Calculated properties

r2SCAN meta-GGA gives Mn₂AgS₄ (space group P2/m, no. 10) a D(E_F) of 0.29 per eV per atom.
r²SCAN+rVV10 predicts that BaSrAs3 (space group Cmmm) has a D(E_F) of 0.40 per eV per atom.
r2SCAN meta-GGA gives Al₅Ru₆Mo (space group Cmmm, no. 65) a D(E_F) of 0.54 per eV per atom.
r2SCAN meta-GGA predicts that Al₃CuPd (space group Cmc2₁, no. 36) has a D(E_F) of 0.15 per eV per atom.
r2SCAN meta-GGA gives VScC₂ (space group P6₃/mmc, no. 194) a D(E_F) of 0.32 per eV per atom.
r2SCAN meta-GGA predicts that Ru₂BaC₂ (space group Fddd, no. 70) has a D(E_F) of 0.22 per eV per atom.
r²SCAN+rVV10 predicts that Bi3SbAs4 (space group Pm-3m) has a D(E_F) of 0.12 per eV per atom.
r2SCAN meta-GGA predicts that BaSrAu2 (space group P4/mmm) has a D(E_F) of 0.67 per eV per atom.
r2SCAN meta-GGA gives CoRh2 (space group P4/nmm) a D(E_F) of 1.12 per eV per atom.
r2SCAN meta-GGA gives InMgLa₃ (space group C2/m, no. 12) a D(E_F) of 0.75 per eV per atom.
r2SCAN meta-GGA gives Ga₃Ca₂Ge (space group Cm, no. 8) a D(E_F) of 0.34 per eV per atom.
r2SCAN meta-GGA predicts that Sn₂Pt₉Y (space group P4/mmm, no. 123) has a D(E_F) of 0.47 per eV per atom.
r2SCAN meta-GGA predicts that Ti₆PdS₁₂ (space group C2/m, no. 12) has a D(E_F) of 0.22 per eV per atom.
r²SCAN+rVV10 predicts that Ba6PdPt2 (space group P-31m) has a D(E_F) of 0.46 per eV per atom.
r2SCAN meta-GGA predicts that RuBi₂YO₈ (space group Cmmm, no. 65) has a D(E_F) of 0.11 per eV per atom.
r2SCAN meta-GGA predicts that V5Mo2Rh (space group I4/mmm) has a D(E_F) of 0.54 per eV per atom.
r2SCAN meta-GGA predicts that RuWV₁₄ (space group Cmmm, no. 65) has a D(E_F) of 1.23 per eV per atom.
r2SCAN meta-GGA gives PtNi₃La₂Sb₄ (space group P4̄m2, no. 115) a D(E_F) of 0.39 per eV per atom.
r2SCAN meta-GGA gives Cu₅Pt₂Rh (space group I4/mmm, no. 139) a D(E_F) of 0.81 per eV per atom.
r2SCAN meta-GGA predicts that Cu₂Ir₂La₃Si₄ (space group Immm, no. 71) has a D(E_F) of 0.55 per eV per atom.
r2SCAN meta-GGA gives NiCr₃Sb₄ (space group P3̄m1, no. 164) a D(E_F) of 0.25 per eV per atom.
r²SCAN+rVV10 predicts that CrVSe4 (space group P2/m) has a D(E_F) of 0.49 per eV per atom.
r2SCAN meta-GGA predicts that SrWO2N (space group P1) has a D(E_F) of 0.15 per eV per atom.
r2SCAN meta-GGA gives SnGa₂Pt₂RhY₃ (space group Amm2, no. 38) a D(E_F) of 0.66 per eV per atom.